DFT results

[optPBE-vdW] Ag3Al5 (space group Cm), +2% biaxial strain in the (001) plane, other dimensions held: DOS near EF (about ±0.2 eV) = 0.294 states/eV per atom
[r²SCAN+rVV10] Mn-Ga-Al compound MnGa₂Al₆ (space group P-62m, #189), uniaxially strained by +1% along [0001]: DOS near EF (about ±0.2 eV) = 0.315 states/eV per atom, strain energy Es = 0.621 meV/atom, uniaxial tensile stress (negative in compression) = 1.178 GPa
[TM] Zr2Mn3Ga (space group R-3m), at 5 GPa: DOS near EF (about ±0.2 eV) = 0.912 states/eV per atom
[GGA-PBEsol] BaSrCuP₂ (barium strontium copper phosphide) (space group Cmc2₁, #36), +2% biaxial strain in (001), no Poisson relaxation: DOS near EF (about ±0.2 eV) = 0.620 states/eV per atom, strain energy Es = 6.725 meV/atom, average in-plane normal stress (+ tensile, − compressive) = 2.076 GPa
[WC] Mg-Zn-Ga compound MgZnGa (space group I4mm, #107): DOS near EF (about ±0.2 eV) = 0.359 states/eV per atom, second-order elastic constant C11 = 51.19 GPa, second-order elastic constant C12 = 69.79 GPa, second-order elastic constant C13 = 53.18 GPa, second-order elastic constant C33 = 67.82 GPa, second-order elastic constant C44 = 15.89 GPa
[LDA (VWN)] LaGe3 (space group P63/mmc), on the lattice of EuGe3 (remark: doubtful): DOS near EF (about ±0.2 eV) = 0.371 states/eV per atom
[HSE06+D3(BJ)] SnZrSe₂Te₂ (space group P-3m1, #164): DOS near EF (about ±0.2 eV) = 0.162 states/eV per atom
[HSE] CaAu₅Si₂ (calcium gold silicide) (space group Immm, #71), uniaxially strained by -1% along [010]: DOS near EF (about ±0.2 eV) = 0.254 states/eV per atom